First-principles data

Within r²SCAN, the lanthanum bismuth telluride La4BiTe3 (Pm-3m) is found to have a magnetization M of 0.00 μB/atom.

Within HSE06, Be3AlPSe3 (R3m) is found to have a formation energy per atom of -0.85 eV atom⁻¹.